Calculated properties

rhodium silicide (#198), B20-structured / RPBE / lattice constant a: 4.739 Å [lab value: a = 4.672 Å (B20)]